{"compound": "orthorhombic CuLaBaSe₃", "space_group": "Pnma", "method": "r²SCAN+rVV10", "shear modulus G [GPa]": 25, "modulus of elasticity [GPa]": 64}
{"compound": "Sc2Pt3Si2", "space_group": "Pbam", "method": "r2SCAN meta-GGA", "shear modulus G [GPa]": 98, "modulus of elasticity [GPa]": 249}
{"compound": "cubic GaPdMgLi", "space_group": "F4̄3m", "method": "r²SCAN+rVV10", "shear modulus G [GPa]": 41, "modulus of elasticity [GPa]": 106}
{"compound": "SrMg2Ga2N4", "space_group": "Cm", "method": "r2SCAN meta-GGA", "shear modulus G [GPa]": 74, "modulus of elasticity [GPa]": 187}
{"compound": "Ti6In2O", "space_group": "C2/m", "method": "r2SCAN meta-GGA", "shear modulus G [GPa]": 59, "modulus of elasticity [GPa]": 151}
{"compound": "orthorhombic AlLa₂S", "space_group": "Cmcm", "method": "r2SCAN meta-GGA", "shear modulus G [GPa]": 21, "modulus of elasticity [GPa]": 56}
{"compound": "monoclinic Bi₂CaO₄", "space_group": "C2/m", "method": "r2SCAN meta-GGA", "shear modulus G [GPa]": 29, "modulus of elasticity [GPa]": 72}
{"compound": "pre-perovskite TiPbO₃", "method": "r²SCAN+U", "shear modulus G [GPa]": 42, "modulus of elasticity [GPa]": 103, "expt.": "TiPbO3 (P4mm): Young's modulus 81 GPa (298 K)"}
{"compound": "ZrVMo", "space_group": "Imma", "method": "r2SCAN meta-GGA", "shear modulus G [GPa]": 45, "modulus of elasticity [GPa]": 123}
{"compound": "cubic Be₃ZnTe₄", "space_group": "P4̄3m", "method": "r2SCAN meta-GGA", "shear modulus G [GPa]": 37, "modulus of elasticity [GPa]": 90}
{"compound": "monoclinic CdAg₂GeTeSe₃", "space_group": "Cm", "method": "r²SCAN+rVV10", "shear modulus G [GPa]": 13, "modulus of elasticity [GPa]": 36}
{"compound": "hexagonal Bi₃Pb₃Ca₁₀", "space_group": "P6̄2m", "method": "r²SCAN+rVV10", "shear modulus G [GPa]": 25, "modulus of elasticity [GPa]": 60}
{"compound": "SrSn", "space_group": "Cmcm", "method": "r2SCAN meta-GGA", "shear modulus G [GPa]": 24, "modulus of elasticity [GPa]": 58}
{"compound": "RuIr2", "space_group": "Immm", "method": "r2SCAN meta-GGA", "shear modulus G [GPa]": 247, "modulus of elasticity [GPa]": 606}
{"compound": "Pt3In2Bi", "space_group": "P6/mmm", "method": "r²SCAN+rVV10", "shear modulus G [GPa]": 20, "modulus of elasticity [GPa]": 56}
{"compound": "Cd15Be8TaO24", "space_group": "P1", "method": "r2SCAN meta-GGA", "shear modulus G [GPa]": 36, "modulus of elasticity [GPa]": 97}
{"compound": "hexagonal Ta₃FeS₆", "space_group": "P6₃22", "method": "r2SCAN meta-GGA", "shear modulus G [GPa]": 61, "modulus of elasticity [GPa]": 149}
{"compound": "orthorhombic In₃Ag₂K", "space_group": "Cmcm", "method": "r2SCAN meta-GGA", "shear modulus G [GPa]": 17, "modulus of elasticity [GPa]": 45}
{"compound": "orthorhombic CrHfB₄", "space_group": "Cmmm", "method": "r2SCAN meta-GGA", "shear modulus G [GPa]": 224, "modulus of elasticity [GPa]": 521}
{"compound": "monoclinic ZrCu₂Sr₂Se₅", "space_group": "C2/m", "method": "r²SCAN+rVV10", "shear modulus G [GPa]": 30, "modulus of elasticity [GPa]": 76}
{"compound": "triclinic W₂CuErO₈", "space_group": "P1̄", "method": "r2SCAN meta-GGA", "shear modulus G [GPa]": 53, "modulus of elasticity [GPa]": 135}
{"compound": "pyrochlore Ir₂Pb₂O₇", "method": "r2SCAN meta-GGA", "shear modulus G [GPa]": 105, "modulus of elasticity [GPa]": 263}
{"compound": "monoclinic WSrO₄", "space_group": "P2₁/c", "method": "r2SCAN meta-GGA", "shear modulus G [GPa]": 31, "modulus of elasticity [GPa]": 81}
{"compound": "orthorhombic Zn₂GeO₄", "space_group": "Pnma", "method": "r2SCAN meta-GGA", "shear modulus G [GPa]": 32, "modulus of elasticity [GPa]": 83}
{"compound": "Co3Al2Si", "space_group": "P4/mmm", "method": "r2SCAN meta-GGA", "shear modulus G [GPa]": 115, "modulus of elasticity [GPa]": 290}
{"compound": "Co6AlGe", "space_group": "Fm-3m", "method": "r2SCAN meta-GGA", "shear modulus G [GPa]": 66, "modulus of elasticity [GPa]": 175}
{"compound": "tetragonal SnZn₂S₄", "space_group": "I4̄2m", "method": "r2SCAN meta-GGA", "shear modulus G [GPa]": 25, "modulus of elasticity [GPa]": 62}
{"compound": "monoclinic Mn₄Sr₈Ge₇SiO₄S₂₄", "space_group": "Cm", "method": "r2SCAN meta-GGA", "shear modulus G [GPa]": 20, "modulus of elasticity [GPa]": 53}
{"compound": "Pr2NiIr", "space_group": "P21/m", "method": "r2SCAN meta-GGA", "shear modulus G [GPa]": 25, "modulus of elasticity [GPa]": 67}
{"compound": "triclinic InZn₃CuS₅", "space_group": "P1", "method": "r²SCAN+rVV10", "shear modulus G [GPa]": 31, "modulus of elasticity [GPa]": 83}
{"compound": "cubic Cu₄ThLi", "space_group": "F4̄3m", "method": "r2SCAN meta-GGA", "shear modulus G [GPa]": 38, "modulus of elasticity [GPa]": 102}
{"compound": "monoclinic Mo₂Ta₂C₃", "space_group": "C2/m", "method": "DFT (PBEsol)", "shear modulus G [GPa]": 151, "modulus of elasticity [GPa]": 376}